Within hybrid DFT (HSE06), substitutional Al on the Ga site plus added F near the a-SiO2/a-InGaZnO4 heterointerface (interface model 2) (2.3 angstroms inside the InGaZnO4 (amorphous) from interface 1) (remark: one site in one model; the passivant doesn't stay bonded at the defect; not checked against measurements) is found to have a binding energy (positive if bound) relative to interstitial F 7.0 Å into the amorphous InGaZnO4 (Fermi level at mid-gap of amorphous InGaZnO4) of 0.48 eV and a binding energy (positive if bound) relative to interstitial F 7.0 Å into the amorphous InGaZnO4 (Fermi level at the CBM of amorphous InGaZnO4) of 0.48 eV.